Calculated properties

Within vdW-DF2, Sc4IrCuAuIn (space group P2/m) (remark: doubtful: it includes the strain energy of another functional's geometry) is found to have a Sc4IrCu2In–Sc4IrAu2In mixing energy (R-3m endmembers as reference) of 2.779 meV/atom.
NbHf3CN2(010) (space group Imm2) (film thickness 4.5 Å) was studied in r²SCAN+SOC, where its near-Fermi-level density of states (DOS, window half-width ≈ 0.2 eV) equals 0.417 states/eV per atom.
Within r²SCAN, Co2Y4Mg3 (space group P2/m) is found to have a near-Fermi-level density of states (DOS, window half-width ≈ 0.4 eV) of 0.837 states/eV per atom.
Within mBEEF, Al2Fe3Ti (space group P4/mmm) (remark: doubtful: it includes the strain energy of another functional's geometry) is found to have an enthalpy of formation of -0.4 eV per atom.